Simulation summary

P3 Re2 Ru1 Zn2 (Cm) was studied in r²SCAN+rVV10, where its net spin moment equals 0.00 μ_B/atom. Mg1 O3 Si1 (R32) was studied in r2SCAN, where its net spin moment equals 0.00 μ_B/atom. B1 In6 (P-3m1) was studied in r2SCAN, where its net spin moment equals 0.00 μ_B/atom. TiGeMoO6 (P-421m) was studied in HSE06, where its net spin moment equals 0.00 μ_B/atom. Within r²SCAN+U, In2 Ni2 O5 (P-3) is found to have a net spin moment of 0.00 μ_B/atom. Within r2SCAN, Mn2 O6 Rh1 (P-31m) (remark: the magnetic order is undecided) is found to have a net spin moment of 0.00 μ_B/atom. Ag1 Fe5 Se2 (Amm2) was studied in r²SCAN+rVV10 (remark: the magnetic order is undecided), where its net spin moment equals 0.00 μ_B/atom. Cs2 Hg1 S1 (Fm-3m) was studied in r²SCAN+rVV10, where its net spin moment equals 0.00 μ_B/atom. Within r2SCAN, Al1 B1 O3 (I-4m2) is found to have a net spin moment of 0.00 μ_B/atom. Sc2Ti2O7 (Amm2) was studied in r2SCAN, where its net spin moment equals 0.00 μ_B/atom. Ni1 Te2 Ti1 (P-3m1) was studied in r²SCAN+rVV10, where its net spin moment equals 0.01 μ_B/atom. Within r2SCAN, Ga5C (P-1) is found to have a net spin moment of 0.00 μ_B/atom. Mg3TiO5 (Cmme) was studied in r2SCAN, where its net spin moment equals 0.00 μ_B/atom. Al1 Cr1 Fe1 Sc1 Te6 (P-1) was studied in r²SCAN+rVV10 (remark: the magnetic order is undecided), where its net spin moment equals 0.30 μ_B/atom. In2 K3 (P4₁32) was studied in r2SCAN, where its net spin moment equals 0.00 μ_B/atom. Within HSE06, Cs2BiCu3F11 (Cm) is found to have a net spin moment of 0.00 μ_B/atom. Cr1 Mn2 Pd1 (P4/mmm) was studied in r2SCAN, where its net spin moment equals 1.02 μ_B/atom. chalcopyrite CdSiAs₂ was studied in r2SCAN, where its net spin moment equals 0.00 μ_B/atom. Be1 C2 N2 S2 (P3m1) was studied in r²SCAN+rVV10, where its net spin moment equals 0.00 μ_B/atom. Within r2SCAN, As1 Ba2 (I4₁/amd) (remark: the magnetic order is undecided) is found to have a net spin moment of 0.28 μ_B/atom. Within r2SCAN, Ca2 Cu1 Li1 S2 Se1 (R-3m) is found to have a net spin moment of 0.00 μ_B/atom. Within r2SCAN, Cu2TaO4 (Ccc2) is found to have a net spin moment of 0.00 μ_B/atom. Within r²SCAN+rVV10, Mn₂Re₄O₁₆(O₂)·12H₂O (P-1) is found to have a net spin moment of 0.00 μ_B/atom. Li1 Lu2 N8 Na1 O24 (P1) was studied in HSEsol, where its net spin moment equals 0.00 μ_B/atom.